Simulation summary

Within HSE06 on r²SCAN geometries, an O atom (bonded to 1 In and 3 Zn; to 4 Zn without the defect; 2.80 Å from the defect) at interstitial H (charge -1; as a hydroxyl; nearest metals Ga at 2.5 Å, Zn at 2.6 Å, Zn at 2.7 Å, In at 2.7 Å and Zn at 2.8 Å) in InGaZnO₄ (amorphous, quench rate = 270 K/ps) (remark: such values missed their lab check; a learned potential made the glass; it may ionize in a larger cell; metals trap two of the electrons, and in HSE06 such forms are almost never as stable as charge +1; includes a lasting rearrangement of the glass) is found to have a ¹⁷O quadrupolar coupling constant C_Q of 3.15 MHz.